First-principles data

Compound & System & Theory & Remark & Substitution energy (Sn taken from solid α-Sn, Si returned to solid Si) [eV] & Segregation energy (from the like site 5.0 Å deep, negative if this site is favored) [eV] \\
\hline
Sn in place of one Si atom 3.4 Å below the Si/Ti-terminated TiSi(210) surface & axes b < c < a & rev-vdW-DF2 & this method missed its lab check on pure metals & 2.00 & 0.11 \\